At the SevenNet-0 (machine-learned potential) level, AuCo2Li3O6 in C2/m, No. 12 (remark: doubtful: it relaxed to a cell whose proportions differ from the given one's by over 8%) shows a volume per atom of 10.4 Å^3/atom.

At the r2SCAN meta-GGA level, a nanosheet of cuprous bromide shows an average two-dimensional elastic modulus E2D of 26.33 N/m.

According to DFT (PBEsol), LaBiAl2O6 in R32 (at 7.5 GPa) has a calculated min. direct gap of 2.948 eV.

According to r2SCAN+D3(BJ), GeSi2O6 in C2, No. 5 has a volume per atom of 12.6 Å^3/atom.

At the DFT (PBEsol) level, Zn3Cd3S5Se in P3m1, No. 156 (remark: doubtful) shows a one-third of the trace of the high-frequency dielectric tensor of 6.489 and a zero-frequency electronic refractive index (directional average) of 2.547.

At the DFT (PBEsol) level, AlSc2YN4 in C2, No. 5 ((100)-plane biaxial strain: +1.5%) shows a volume per atom of 11.6 Å^3/atom.

At the DFT (PBEsol) level, HfNb3O8 in I-42m shows a volume per atom of 10.5 Å^3/atom.

According to WC, Zr2N2O in C2/m, No. 12 (remark: doubtful: it includes the strain energy of another functional's geometry) has a structural energy difference relative to the P21/m form of -46.09 meV/atom.

At the DFT (PBE) level, Si7Ge3Sn4 in R3m, No. 160 ((10-10)-plane biaxial strain: +3%) shows a density of states within about 0.4 eV of the Fermi energy of 0.146 states/eV per atom.

At the DFT (PBE) level, Al3As2Sb in I-4m2, No. 119 ((001)-plane biaxial strain: -1%) (remark: doubtful) shows a one-third of the trace of the high-frequency dielectric tensor of 10.65 and a zero-frequency electronic refractive index (directional average) of 3.263.

At the r2SCAN meta-GGA level, AlCuCoIr in F-43m, No. 216 shows a total magnetic moment per atom of 0.37 Bohr magnetons per atom.

According to HSE06 hybrid DFT, Mg4As2O9 in P-3c1, No. 165 has a calculated band gap of 4.90 eV.